First-principles data

## Pd4AuSn(100) surface (C2/m, monoclinic), 16.7 Å thick film
HSE results
remark: doubtful: it includes the strain energy of another functional's geometry
surface energy: 1.32 J/m²